{"compound": "TiZr2Al", "space_group": "R-3m, rhombohedral", "system": "-1.6% uniaxial strain parallel to [11-20]", "method": "SevenNet-0 (machine-learned potential)", "energy relative to the unstrained structure [meV/atom]": -0.055, "uniaxial normal stress (compression negative) [GPa]": 0.035}
{"compound": "ordered Ge0.75Si0.25O2", "space_group": "P2, monoclinic", "system": "+1.5% uniaxial strain parallel to [100]", "method": "rigid-ion Morse (force field)", "energy relative to the unstrained structure [meV/atom]": 2.396, "uniaxial normal stress (compression negative) [GPa]": 5.616}
{"compound": "Ga4P2AsSb", "space_group": "Cm", "system": "+0.75% shear strain between [100] and [010]", "method": "GFN1-xTB (tight binding)", "energy relative to the unstrained structure [meV/atom]": 0.103, "τ [GPa]": 0.182}
{"compound": "MnFe3", "space_group": "C2/m, monoclinic", "system": "ε_biax = +2% in the (001) plane, all other strains zero", "method": "MEAM (force field)", "energy relative to the unstrained structure [meV/atom]": 9.664, "direction-averaged in-plane stress σ_ip (positive for tension) [GPa]": 6.161}
{"compound": "CdZnTe2", "space_group": "P3m1", "system": "-2.4% biaxial strain in the (0001) plane", "method": "PET-OMat-S (machine-learned potential)", "energy relative to the unstrained structure [meV/atom]": 9.549, "direction-averaged in-plane stress σ_ip (positive for tension) [GPa]": -1.951}
{"compound": "wurtzite boron monophosphide", "system": "biaxial ε_∥ = +2%, (0001) plane", "method": "DFT-PBE", "energy relative to the unstrained structure [meV/atom]": 12.69, "direction-averaged in-plane stress σ_ip (positive for tension) [GPa]": 8.365}
{"compound": "Al3GaO6", "space_group": "Cm", "system": "+1.5% biaxial strain in the (010) plane", "method": "DFT-r2SCAN", "energy relative to the unstrained structure [meV/atom]": 5.841, "direction-averaged in-plane stress σ_ip (positive for tension) [GPa]": 6.338}
{"compound": "niobium(IV) oxide (NbO2)", "space_group": "C2/m, monoclinic", "system": "ε_biax = +2.25% in the (001) plane, all other strains zero", "method": "WC", "energy relative to the unstrained structure [meV/atom]": 19.02, "direction-averaged in-plane stress σ_ip (positive for tension) [GPa]": 9.601}
{"compound": "InGa3P3Sb", "space_group": "Pmm2, orthorhombic", "system": "-1.2% uniaxial strain parallel to [100]", "method": "DFT-PBE", "energy relative to the unstrained structure [meV/atom]": 1.181, "uniaxial normal stress (compression negative) [GPa]": -1.199}
{"compound": "rutile germanium(IV) oxide", "system": "+2% uniaxial strain parallel to [001]", "method": "PET-OMat-S+D3(BJ) (machine-learned potential)", "energy relative to the unstrained structure [meV/atom]": 4.553, "uniaxial normal stress (compression negative) [GPa]": 7.457}
{"compound": "WMoO6", "space_group": "Pmc21", "system": "-0.5% uniaxial strain along [010]", "method": "rVV10", "energy relative to the unstrained structure [meV/atom]": 0.194, "uniaxial normal stress (compression negative) [GPa]": -0.947}
{"compound": "PtCoO2", "space_group": "R-3m, rhombohedral", "system": "-1.5% uniaxial strain parallel to [11-20]", "method": "DFT-r2SCAN", "remark": "doubtful", "energy relative to the unstrained structure [meV/atom]": 2.296}
{"compound": "TiNiSi2", "space_group": "P4/mmm", "system": "+2.4% uniaxial strain along [001], other dimensions held", "method": "PET-MAD-S 1.6 (machine-learned potential)", "energy relative to the unstrained structure [meV/atom]": 6.147, "uniaxial normal stress (compression negative) [GPa]": 6.538}
{"compound": "ordered W0.75Mo0.25O3", "space_group": "P4, tetragonal", "system": "biaxial ε_∥ = -3%, (001) plane", "method": "PET-OMAD-S (machine-learned potential)", "energy relative to the unstrained structure [meV/atom]": 13.13, "direction-averaged in-plane stress σ_ip (positive for tension) [GPa]": -5.775}
{"compound": "BaPb3", "space_group": "R-3m, rhombohedral", "system": "biaxial ε_∥ = -2.25%, (0001) plane", "method": "DFT-PBEsol", "remark": "doubtful", "energy relative to the unstrained structure [meV/atom]": 7.150}
{"compound": "Li2TaNbO6", "space_group": "R-3, rhombohedral", "system": "biaxial ε_∥ = +2.4%, (0001) plane", "method": "DFT-PBEsol", "energy relative to the unstrained structure [meV/atom]": 8.268, "direction-averaged in-plane stress σ_ip (positive for tension) [GPa]": 5.487}
{"compound": "Sn", "space_group": "Ia-3", "system": "-2% uniaxial strain along [001]", "method": "GFN1-xTB (tight binding)", "energy relative to the unstrained structure [meV/atom]": 0.982, "uniaxial normal stress (compression negative) [GPa]": -0.437}
{"compound": "ZrTiSe4", "space_group": "I-4m2", "system": "+4.5% biaxial strain in the (001) plane, other dimensions held", "method": "PET-OMat-S (machine-learned potential)", "energy relative to the unstrained structure [meV/atom]": 49.73, "direction-averaged in-plane stress σ_ip (positive for tension) [GPa]": 6.086}
{"compound": "Li4TiO4", "space_group": "Cmcm", "system": "+4.5% shear strain between [001] and [010]", "method": "rigid-ion Morse (force field)", "energy relative to the unstrained structure [meV/atom]": 2.662, "τ [GPa]": 1.871}
{"compound": "Mn2PtGa", "space_group": "Pmmm", "system": "-2% uniaxial strain along [010]", "method": "MACE-MPA-0 (machine-learned potential)", "energy relative to the unstrained structure [meV/atom]": 1.222, "uniaxial normal stress (compression negative) [GPa]": -1.167}
{"compound": "Ti2W2Cu", "space_group": "Cm, monoclinic", "system": "-1% uniaxial strain parallel to [010]", "method": "MACE-MPA-0 (machine-learned potential)", "energy relative to the unstrained structure [meV/atom]": 0.598, "uniaxial normal stress (compression negative) [GPa]": -1.239}
{"compound": "LiBGeO4", "space_group": "I-4", "system": "+3% shear strain between [110] and [001]", "method": "DFT-PBE", "energy relative to the unstrained structure [meV/atom]": 2.154, "τ [GPa]": 2.220}
{"compound": "Mg3CdZn2O6", "space_group": "Cm, monoclinic", "system": "biaxial ε_∥ = +1%, (001) plane", "method": "DFT-PBE", "energy relative to the unstrained structure [meV/atom]": 1.098, "direction-averaged in-plane stress σ_ip (positive for tension) [GPa]": 1.476}
{"compound": "ScInN2", "space_group": "C2/m", "system": "+2.25% shear strain between [100] and [010]", "method": "PET-MAD-S 1.6 (machine-learned potential)", "energy relative to the unstrained structure [meV/atom]": 1.795, "τ [GPa]": 2.206}
{"compound": "cubic aluminium trifluoride", "system": "biaxial ε_∥ = +1.5%, (111) plane", "method": "PBE+D3(BJ)", "energy relative to the unstrained structure [meV/atom]": 3.209, "direction-averaged in-plane stress σ_ip (positive for tension) [GPa]": 3.016}
{"compound": "Al2SnO5", "space_group": "Cmcm, orthorhombic", "system": "biaxial ε_∥ = +1.6%, (001) plane", "method": "MACE-MPA-0 (machine-learned potential)", "energy relative to the unstrained structure [meV/atom]": 4.950, "direction-averaged in-plane stress σ_ip (positive for tension) [GPa]": 4.302}
{"compound": "Si2GeO6", "space_group": "C222, orthorhombic", "system": "biaxial ε_∥ = +1.5%, (001) plane", "method": "SevenNet-l3i5 (machine-learned potential)", "energy relative to the unstrained structure [meV/atom]": 2.403, "direction-averaged in-plane stress σ_ip (positive for tension) [GPa]": 1.731}
{"compound": "ordered Ge0.4Si0.6", "space_group": "R3m, rhombohedral", "system": "shear strain of +2.4% between the [11-20] and [0001] directions", "method": "Tersoff (force field)", "energy relative to the unstrained structure [meV/atom]": 1.885, "τ [GPa]": 1.198}
{"compound": "ordered W0.5Mo0.5", "space_group": "Cmmm, orthorhombic", "system": "ε_biax = +2% in the (001) plane, all other strains zero", "method": "DFT-PBEsol", "energy relative to the unstrained structure [meV/atom]": 25.18, "direction-averaged in-plane stress σ_ip (positive for tension) [GPa]": 12.53}
{"compound": "SnCdSe2", "space_group": "P4/mmm, tetragonal", "system": "+2.4% uniaxial strain parallel to [001]", "method": "DFT-PBE", "energy relative to the unstrained structure [meV/atom]": 4.166, "uniaxial normal stress (compression negative) [GPa]": 2.065}
{"compound": "sodium metaniobate (NaNbO3)", "space_group": "R3m, rhombohedral", "system": "ε_biax = +2.4% in the (0001) plane, all other strains zero", "method": "DFT-PBE", "energy relative to the unstrained structure [meV/atom]": 12.82, "direction-averaged in-plane stress σ_ip (positive for tension) [GPa]": 6.424}
{"compound": "In2Ga2SeTe3", "space_group": "Fmm2", "system": "+1.5% uniaxial strain along [010]", "method": "DFT-PBE", "energy relative to the unstrained structure [meV/atom]": 0.542, "uniaxial normal stress (compression negative) [GPa]": 0.418}